Simulation summary

tetragonal Ru2CoNi2Al5 (P4/mmm), Fe substituting for Ru, 1 in 8 by r2SCAN+rVV10 (remark: doubtful: it includes the strain energy of another functional's geometry) => substitution energy 1.10 eV
cubic V3Ni (Pm-3n), Ti substituting for vanadium, 1 in 24 by vdW-DF2 (remark: doubtful: it includes the strain energy of another functional's geometry) => substitution energy -0.18 eV
cubic CrIr3 (Pm-3m), In substituting for Cr, 1 in 8 by MS-PBEl (remark: doubtful: it includes the strain energy of another functional's geometry) => substitution energy 1.53 eV
Ga5AlAsSb5 (P3m1), Ge substituting for Ga (site 2 of 5), 1 in 15 by SevenNet-0 (machine-learned potential) => substitution energy 0.57 eV
cubic FePd7 (Fm-3m), Ru substituting for Fe, 1 in 4 by PBEsol (remark: doubtful) => substitution energy 1.25 eV
cubic Pt7Cu (Fm-3m), Sc substituting for Pt (next to 12 Pt), 1 in 28 by r2SCAN => substitution energy -3.87 eV
monoclinic MgZn3S4 (Cm), Ga substituting for Zn (site 1 of 3), 1 in 12 by r2SCAN => substitution energy 1.80 eV
Li2CuAsS4 (I-42m), Zn substituting for Li, 1 in 8 by PBEsol => substitution energy 1.13 eV
tetragonal Cs2WSBr5 (I4mm), N substituting for S, 1 in 4 by PET-MAD-S 1.6 (machine-learned potential) => substitution energy 0.40 eV
tetragonal Ba2OTe (P4/nmm), S substituting for O, 1 in 8 by PBEsol => substitution energy 2.33 eV
rock salt NbC (Fm-3m), Sc substituting for Nb, 1 in 16 by AM05 (remark: doubtful: it includes the strain energy of another functional's geometry) => substitution energy -0.58 eV
hexagonal CaAu2In (P63/mmc), Ga substituting for In, 1 in 8 by HSE06 => substitution energy 0.16 eV
Ta3MoAs4P4 (Cm), Pb substituting for Ta (next to 5 As, 3 P and 3 Ta), 1 in 9 by PET-OMat-S (machine-learned potential) => substitution energy 3.73 eV
tetragonal RuSn2 (I4/mcm), Mn substituting for Ru, 1 in 8 by SevenNet-l3i5 (machine-learned potential) => substitution energy 0.17 eV
tetragonal ZrIr2In (I4/mmm), Al substituting for In, 1 in 8 by r2SCAN => substitution energy -1.08 eV
BeTe (F-43m), P substituting for Te, 1 in 27 by vdW-DF-cx (remark: doubtful: it includes the strain energy of another functional's geometry) => substitution energy 0.89 eV
monoclinic BaZrAs2O8 (C2/m), Y substituting for Ba, 1 in 4 by N12 (remark: doubtful: it includes the strain energy of another functional's geometry) => substitution energy 1.72 eV
monoclinic Pt2Te (C2/m), Pd substituting for Pt (8-fold site), 1 in 24 by r2SCAN+rVV10+SOC (remark: doubtful: it includes the strain energy of another functional's geometry) => substitution energy -0.24 eV
tetragonal MoGa3 (P42/mnm), Zn substituting for Ga (3-fold site), 1 in 24 by HSE06 (remark: doubtful: it includes the strain energy of another functional's geometry) => substitution energy 1.09 eV
tetragonal TaNb2Rh3 (P4/mmm), W substituting for Ta, 1 in 4 by HSE06 => substitution energy 0.83 eV
tetragonal NiCr2O4 (I41/amd), Al substituting for Ni, 1 in 4 by BEEF-vdW (remark: doubtful: it includes the strain energy of another functional's geometry) => substitution energy -6.49 eV
monoclinic Ti3CN2 (P21/m), Si substituting for C, 1 in 4 by SG4 (remark: doubtful: it includes the strain energy of another functional's geometry) => substitution energy 4.14 eV
hexagonal Nb2ZnAl3 (P63/mmc), Ni substituting for Zn, 1 in 6 by HSE06 => substitution energy -1.80 eV
orthorhombic BiIO4 (Pca21), P substituting for O (site 2 of 4), 1 in 16 by r2SCAN+rVV10 => substitution energy 4.68 eV
t-LaVO4, K substituting for La, 1 in 6 by PBEsol => substitution energy 10.05 eV
monoclinic CoPd3Si4 (Pm), Ni substituting for Co, 1 in 4 by r2SCAN => substitution energy -0.03 eV
ZnGa3Al12 (P4/mmm), Cd substituting for Al (site 3 of 5), 1 in 24 by PET-MAD-S 1.6 (machine-learned potential) => substitution energy 0.46 eV
monoclinic Ag6Al5 (Cm), Pb substituting for Al (next to 4 Ag and 8 Al), 1 in 15 by PBEsol => substitution energy 1.20 eV
monoclinic Cu2CdGeSe4 (Pc), Ag substituting for Cd, 1 in 4 by r2SCAN => substitution energy 1.10 eV
Nb5Si3 (P63/mcm), Rh substituting for Nb (8-fold site), 1 in 20 by PBEsol => substitution energy 0.31 eV
monoclinic AlB6N7 (C2), Ga substituting for B (site 3 of 3), 1 in 24 by r2SCAN+SOC (remark: doubtful: it includes the strain energy of another functional's geometry) => substitution energy 3.18 eV
Ba2ScZrO6 (Fm-3m), C substituting for O, 1 in 18 by HSE06 (remark: doubtful: it includes the strain energy of another functional's geometry) => substitution energy 0.93 eV